## RuLaGe (I4/mmm)
r2SCAN meta-GGA results
worst-axis ρ_0λ: 51.4 ×10⁻¹⁶ Ω m²